First-principles data

Within r²SCAN+rVV10 with HSE06 band edges, cadmium-site yttrium in cadmium sulphide (CdS) [P6₃mc] (Wyckoff position 2b at (1/3, 2/3, 0.17), growth conditions that minimize the defect formation energy) is found to have a formation energy at the VBM for charge state +1 of -0.83 eV and a formation energy at the VBM for charge state 0 of 1.31 eV.